Calculated properties

## Ca2H3Br (P-3m1)
LDA results
calculated E$_{gap}$: 1.24 eV

## Fe$_3$MoHf$_2$ (R$\bar{3}$m), W-on-Mo substitution, 1/4 substitution
HSE06 results
remark: not the ground state
density of states N(E) averaged over approximately E$_F$ ± 0.4 eV: 0.420 states/eV per atom
degree of spin polarisation around E$_F$: 13.60 %
net spin magnetic moment per cell: 22.48 μ_B
largest atomic spin magnetic moment: 2.749 μ_B

## Sn$_2$Ge$_5$ (P$\bar{1}$), P-on-Ge substitution (site 2 of 5), 1/20 substitution
OFR2 results
remark: doubtful: it includes the strain energy of another functional's geometry
substitution energy: 0.50 eV

## ZnNi$_2$Mn (Fm$\bar{3}$m)
PBEsol+SOC results
calculated E$_{gap}$: 0.00 eV

## Y$_2$CI$_2$ (P$\bar{3}$m1), atomically thin sheet, 3L
HSE12s+SOC results
CBM effective mass: 0.35 m_0

## Al$_2$ScLa(110) (P4/mmm), d$_{slab}$ = 10.0 Å
MGGAC results
density of states N(E) averaged over approximately E$_F$ ± 0.2 eV: 0.571 states/eV per atom

## InMn$_8$Nb$_3$ (P3m1), W-on-Nb substitution (next to 1 In, 12 Mn and 3 Nb), 1/9 substitution
SevenNet-l3i5 (machine-learned potential) results
substitution energy: 0.77 eV

## TaSmNaKO$_5$ (P4/nmm)
PBEsol results
lattice parameter along the a axis: 5.656 Å
c-axis lattice parameter: 8.241 Å
mass density: 5.963 g/cm3
mean nearest-neighbor separation: 2.116 Å
shortest interatomic distance: 1.850 Å

## PbMgKCs (P2$_1$/m), Rb-on-Cs substitution, with 25% rubidium
r2SCANh results
calculated largest energy gap near the Fermi level: 0.564 eV
calculated energy gap between occupied and unoccupied states: 0.564 eV

## Cd$_2$MgSe$_3$(11$\bar{2}$0) (P$\bar{3}$m1), d$_{slab}$ = 7.9 Å
HSE06 results
calculated smallest direct gap: 1.201 eV

## 4H-Ag (P63/mmc), Hf substituting for Ag (site 1 of 2), 1 in 36
PBEsol results
density of states N(E) averaged over approximately E$_F$ ± 0.4 eV: 0.316 states/eV per atom

## Nb5Te (Cmmm)
PBEsol results
enthalpy of formation: -0.09 eV/atom

## NiCaCN (P4/nmm)
HSE06 results
remark: doubtful: it includes the strain energy of another functional's geometry
enthalpy of formation: -0.44 eV/atom

## YLa$_3$Ba$_4$Te$_8$ (R$\bar{3}$m), neutral Te monovacancy (next to 3 Ba and 3 La), calculated in a cell of 32 atoms
r²SCAN results
average outward displacement of the defect's nearest neighbors: -0.041 Å
largest displacement magnitude among host-lattice atoms: 0.077 Å

## SnZn$_2$Co$_2$Si (Amm2)
PBEsol+DMFT results
largest screened d-shell local moment in the paramagnetic phase: 0.127 μ_B
largest instantaneous d-shell magnetic moment: 1.316 μ_B
effective mass enhancement: 1.277

## SnTiK$_2$O$_6$ (P4mm), Zr-on-Ti substitution, 1/4 substitution
r²SCAN results
remark: doubtful
density of states N(E) averaged over approximately E$_F$ ± 0.4 eV: 0.446 states/eV per atom
net spin magnetic moment per cell: 8 μ_B
largest atomic spin magnetic moment: 0.582 μ_B

## Y$_2$TeS(11$\bar{2}$0) (P6$_3$/mmc), d$_{slab}$ = 10.0 Å
r²SCAN results
density of states N(E) averaged over approximately E$_F$ ± 0.2 eV: 0.600 states/eV per atom

## Co$_4$RhTi$_5$(110) (P4/mmm), d$_{slab}$ = 8.3 Å
PBEsol results
E$_{surf}$: 2.03 J m-2

## WLaB$_4$ (Cmmm)
PBEsol results
density of states N(E) averaged over approximately E$_F$ ± 0.4 eV: 0.148 states/eV per atom

## AsP$_5$ (Cm), atomically thin sheet, 3L
rev-vdW-DF2 results
remark: doubtful
IP: 5.02 eV

## Zr6RuIn (R-3), neutral In vacancy, 32-atom cell
r²SCAN results
density of states N(E) averaged over approximately E$_F$ ± 0.4 eV: 0.951 states/eV per atom

## Cs$_2$GeBr$_6$(110) (Fm$\bar{3}$m), d$_{slab}$ = 11.3 Å
PBEsol results
calculated smallest direct gap: 0.944 eV

## Al$_7$Ag$_4$ (C2/m)
HSE12s results
calculated E$_{gap}$: 0.00 eV

## AuNaO$_2$(100) (Cmcm), d$_{slab}$ = 5.4 Å
HSE06 results
IP: 5.42 eV